C40 VSi2 (P6222), (0001) surface, 6.3 Å film by DFT-PBEsol -> work function 4.21 eV [lab value: VSi2 (P6222): work function = 3.2 eV (298 K)]